Calculated properties

With r²SCAN, we obtain for V3Sn (Pm-3n) an average on-site harmonic force constant for vanadium of 139 N/m and an average on-site harmonic force constant for tin of 200 N/m.